DFT results

crystal & symmetry & method & result \\
\hline
K$_{2}$CuF$_{4}$ & I4/mmm & r²SCAN+U & K 3p PDOS per atom integrated over occupied states 6.0; occupied K 3p band centre relative to the VBM -11.93 eV; Cu 3d PDOS per atom integrated over occupied states 9.1; occupied Cu 3d band centre relative to the VBM -3.59 eV; F 2p PDOS per atom integrated over occupied states 5.8; occupied F 2p band centre relative to the VBM -3.38 eV \\
UIrB$_{3}$ & P6$_{3}$/mmc & r2SCAN & B 2p PDOS per atom integrated over occupied states 2.3; centroid of the occupied B 2p PDOS (E$_{F}$ = 0) -4.19 eV \\
RhSnRuO6 & P42nm & r2SCAN & Rh 4d PDOS per atom integrated over occupied states 7.0; centroid of the occupied Rh 4d PDOS (E$_{F}$ = 0) -3.19 eV; Sn 5s PDOS per atom integrated over occupied states 0.6; centroid of the occupied Sn 5s PDOS (E$_{F}$ = 0) -7.52 eV; Sn 5p PDOS per atom integrated over occupied states 0.8; centroid of the occupied Sn 5p PDOS (E$_{F}$ = 0) -5.61 eV \\
La$_{6}$RhIr & P-31c & r2SCAN & Ir 5d PDOS per atom integrated over occupied states 7.9; centroid of the occupied Ir 5d PDOS (E$_{F}$ = 0) -3.18 eV \\